DFT results

According to r²SCAN, the Se_Ge substitutional defect with 4 Ti, 2 Ge and 1 Si neighbours in the a-Ti$_{0.50}$(Si,Ge)0.50 contact layer on Si$_{0.5}$Ge$_{0.5}$ (site 1 of sample 22) has a volume added by the dopant of 3.45 Å³, an energy left once the dopant is taken out of 0.0017 eV and a volume change left once the dopant is taken out, in size of 0.19 Å³.